{"compound": "melt-quenched amorphous InGaZnO4 (quench rate 3 K/ps)", "system": "O atom (bonded to 1 In and 3 Zn; 3.48 Å from the defect) at interstitial H (charge +1; as a hydroxyl; nearest metals Zn at 2.4 Å, In at 2.7 Å, Zn at 2.9 Å, Ga at 3.0 Å and Zn at 3.0 Å)", "method": "r2SCAN meta-GGA", "remark": "such values missed their lab check; a learned potential made the glass; includes a lasting rearrangement of the glass", "quadrupole coupling C_Q of ¹⁷O [MHz]": -1.77, "field-gradient asymmetry η": 0.50}